Calculations on Si-N cleavage by F⁻(aq) + NH4⁺(aq) in Si(OH)3-NH2 (SiN cluster model) (associative alternative to the most favorable pathway found, 1 M etchant as a preformed complex, 3 added explicit waters) with ωB97M-V/C-PCM//B3LYP-D4 (remark: this method missed its lab check; ωB97M-V's Si-N barriers are far below those from measured etch rates) yield an activation free energy at 25 °C (largest rise from the reactants or any earlier minimum) of 49.6 kJ/mol.
Calculations on the gas-phase dissociative electron attachment e⁻ + Nb(NtBu)(NEt2)3 → Nb(NEt2)3⁻ + NtBu with PBE0-D3(BJ)//ωB97X-D3(BJ) (remark: not checked against measurements; the double hybrid and the other functionals disagree) yield a thermochemical onset at 0 K of 5.18 eV.
Calculations on the ligand-exchange pathway from TiCl4 + SiH2I2 to TiCl3I + SiH2ClI in the gas phase with PW6B95-D3(BJ)//ωB97X-D3(BJ) (remark: not checked against measurements) yield an enthalpy barrier at 298 K with respect to the free reactants on the singlet potential energy surface of 87.0 kJ/mol.
With CCSD(T)//ωB97X-D3(BJ), we obtain for gaseous Rh(CO)(CNMe) (name: carbonyl(methyl isocyanide)rhodium) (remark: not checked against measurements; a large triples correction) an electron affinity E(optimized neutral) − E(optimized anion) of 1.59 eV.
Calculations on the second transition state in the aqueous cleavage of the Ge-Ge bond of GeH(GeH3)(OH)-GeH3 (a cluster model of germanium) by HF2⁻ (3 further explicit waters, etchant at 1 mol/L, direct path with no adduct; at this point: 2 H transfers) with B3LYP-D4/C-PCM yield a Ge–Ge distance to the leaving group of 4.009 Å and an imaginary frequency magnitude of 1153 cm^-1.
Calculations on the initial uptake of Hf(NO3)4 after the inhibitor butanethiol (100 Pa; a layer with a one-molecule gap in each cell wherever it stays) on pair of bare Cu(111) and, as its reference, amorphous SiO2 with 4.1 OH/nm² (precursor supplied at 10 Pa) with transition-state theory on r2SCAN+rVV10 (no better than guessing on published processes) (remark: this method missed its lab check on sticking probabilities; first steps on ideal surfaces, not a film's selectivity; one patch of a glass that a learned potential made; the slab has a lower form; this approach missed its lab check on selectivity; uptake on Cu(111) is rough) yield a log10[uptake rate on Cu(111) / uptake rate on SiO2] at 250 °C of -9.5.
Calculations on TS(TiBr4 + Si2H6 → Ti(SiH3)Br3 + SiH3Br, gas-phase silylation) (singlet-state reaction) with ωB97X-D3(BJ) yield a forming Si–Br bond length of 2.45 Å and a Si–Br Mayer bond order (forming bond) of 0.67.
With r²SCAN, we obtain for interstitial N in wurtzite GaN (P63mc) (spin magnetic moments of 1 and 2 μB in charge states +2 and +1, respectively) (remark: one charge would lose its carrier to a band; this method missed its lab check) an ε(2+/1+) − Ev of -0.15 eV and an Ec − ε(2+/1+) of 2.52 eV.